Calculations on a silicon-on-gallium substitution in CrPt$_{9}$Ga$_{2}$ (space group P4/mmm) (1 of 8 replaced) with PET-OMat-S (machine-learned potential) yield an energy of substitution of 0.22 eV.